{"formula": "Y₃ScO₆", "sg": "R3̄, rhombohedral", "case": "Zn replacing Sc (Zn_Sc) (site 1 of 2), 1-in-4 replacement", "xc": "PET-OMat-S+D3(BJ) (machine-learned potential)", "substitution energy [eV]": 6.44}